amorphous SiO2 surface carrying 4.1 × 10¹⁴ OH/cm², band of the bend of OH bonded to Hf and Si (mixed with the torsion of OH bonded to Si; the lower in wavenumber of 2 such; one mode per cell) at the reacting site before the step O-H* + (O)2HfCl2* → (O)3HfCl* + HCl (earlier: HfCl4 binds at O-H and loses Cl as HCl, then the grafted group loses Cl as HCl to another O-H), A_cell = 1.5 nm² / rev-vdW-DF2 (remark: such values missed their lab check in r2SCAN+rVV10; one small patch, and a learned potential made the glass; less sure, as it couples to atoms that were held) / vibrational frequency in the harmonic approximation: 503 cm-1